Computed values

* initially bare bixbyite In2O3(111) surface at an adsorbed HCl coverage of 10.1 nm⁻², removal of one surface atom as H2O(g), 1.78 nm² cell: HSE06//r2SCAN+rVV10 (remark: not checked against measurements; a rebuilt layer, which a real surface needn't reach; an upper bound) removal energy at the easiest site found, with any ligands taken from the surface 0.10 eV
* Si0.5Ge0.5(100), with OH on each dimer's Si and H on its Ge, on alternate sides of the row, after replacing 1.6 OH per nm² by F, removal of one surface atom as SiF(g), 1.23 nm² cell: RPBE//r2SCAN+rVV10 (remark: not checked against measurements; an upper bound; one random arrangement of the alloy) removal energy at the easiest site found, with any ligands taken from the surface 4.54 eV
* Br/Cu(110) with 1.4 Br atoms nm⁻² adsorbed on the originally clean surface, removal of one surface atom as Cu(g), 0.72 nm² cell: r2SCAN+rVV10 (remark: not checked against measurements; an upper bound) removal energy at the easiest site found, with any ligands taken from the surface 4.43 eV
* initially bare amorphous HfO2 slab with 5.0 O/nm² removed and 2 Cl added in place of each, removal of one surface atom as HfCl4(g), 1.20 nm² cell: HSE06//r2SCAN+rVV10 (remark: not checked against measurements; a rebuilt layer, which a real surface needn't reach; an upper bound; one patch of a glass that a learned potential made) removal energy at the easiest site found, with any ligands taken from the surface 0.84 eV
* initially clean Ge(100)-p(2×2) with buckled dimers after adsorption of 15.6 F atoms per nm², removal of one surface atom as GeF4(g), 1.28 nm² cell: r2SCAN+rVV10 (remark: not checked against measurements; a rebuilt layer, which a real surface needn't reach; an upper bound) removal energy at the easiest site found, with any ligands taken from the surface 1.67 eV
* initially bare TiN(100), after replacing 11.2 N per nm² by 2 O each, removal of one surface atom as Ti(g), 0.71 nm² cell: rev-vdW-DF2//r2SCAN+rVV10 (remark: not checked against measurements; a rebuilt layer, which a real surface needn't reach; an upper bound) removal energy at the easiest site found, with any ligands taken from the surface 8.49 eV
* H-terminated Si(110) (one H per top Si atom) with 3.2 HCl per nm² adsorbed, removal of one surface atom as SiCl4(g), 1.25 nm² cell: r2SCAN+rVV10 (remark: not checked against measurements; a rebuilt layer, which a real surface needn't reach; an upper bound) removal energy at the easiest site found, with any ligands taken from the surface 2.75 eV
* RuAl(110) + 16.0 Cl/nm² (adsorbed on the bare surface), removal of one surface atom as AlCl3(g), 1.00 nm² cell: r2SCAN+rVV10 (remark: not checked against measurements; a rebuilt layer, which a real surface needn't reach; an upper bound; r2SCAN+rVV10's magnetism here may be an artefact) removal energy at the easiest site found, with any ligands taken from the surface 0.42 eV
* reconstructed, initially bare β-Ga2O3(010) surface with 5.1 HCl/nm² adsorbed, removal of one surface atom as GaCl3(g), 1.37 nm² cell: HSE06//r2SCAN+rVV10 (remark: not checked against measurements; a rebuilt layer, which a real surface needn't reach; an upper bound) removal energy at the easiest site found, with any ligands taken from the surface 2.98 eV
* O/Ru(10-10) with 13.1 O atoms nm⁻² adsorbed on the originally clean surface, removal of one surface atom as RuO3(g), 0.92 nm² cell: rev-vdW-DF2//r2SCAN+rVV10 (remark: not checked against measurements; an upper bound; r2SCAN+rVV10's magnetism here may be an artefact) removal energy at the easiest site found, with any ligands taken from the surface 5.63 eV
* AlN(10-10) from a bare start, with 4.3 N per nm² substituted, each by 3 Cl, removal of one surface atom as AlCl3(g), 0.93 nm² cell: rev-vdW-DF2//r2SCAN+rVV10 (remark: not checked against measurements; a rebuilt layer, which a real surface needn't reach; an upper bound) removal energy at the easiest site found, with any ligands taken from the surface 1.48 eV
* O/Al(111) with 21.8 O atoms nm⁻² adsorbed on the originally clean surface, removal of one surface atom as Al(g), 0.83 nm² cell: r2SCAN+rVV10 (remark: not checked against measurements; a rebuilt layer, which a real surface needn't reach; an upper bound) removal energy at the easiest site found, with any ligands taken from the surface 6.23 eV
* originally bare rutile-type SnO2(110) slab with 7.0 O nm⁻² removed and 2 Cl added in place of each, removal of one surface atom as SnCl4(g), 1.29 nm² cell: RPBE//r2SCAN+rVV10 (remark: not checked against measurements; a rebuilt layer, which a real surface needn't reach; an upper bound; sensitive to the slab's thickness) removal energy at the easiest site found, with any ligands taken from the surface -1.14 eV
* reconstruction of the fluorinated rutile TiO2 (110) facet with terminally bound and bridging F atoms, after HF adsorption (7.0 molecules nm⁻²), removal of one surface atom as TiF4(g), 1.15 nm² cell: HSE06//r2SCAN+rVV10 (remark: not checked against measurements; a rebuilt layer, which a real surface needn't reach; an upper bound; sensitive to the slab's thickness) removal energy at the easiest site found, with any ligands taken from the surface 0.84 eV
* amorphous InGaZnO4 with 12.0 HF nm⁻² adsorbed on the clean surface, removal of one surface atom as ZnF2(g), 1.16 nm² cell: RPBE//r2SCAN+rVV10 (remark: not checked against measurements; a rebuilt layer, which a real surface needn't reach; an upper bound; one patch of a glass that a learned potential made) removal energy at the easiest site found, with any ligands taken from the surface 1.24 eV
* MoS2 nanosheet one layer thick, carrying 11.5 H adatoms per square nanometre, removal of one surface atom as H2S(g), 1.40 nm² cell: rev-vdW-DF2//r2SCAN+rVV10 (remark: not checked against measurements; a rebuilt layer, which a real surface needn't reach; an upper bound) removal energy at the easiest site found, with any ligands taken from the surface -0.86 eV